First-principles data

* HfZr3Ti2N4 [Cm]: PBEsol optical reflectivity at a wavelength of 589 nm 50.48 %, n at 589 nm 2.820, extinction coefficient at 589 nm 2.861, n at 193 nm 2.038, extinction coefficient at 193 nm 1.824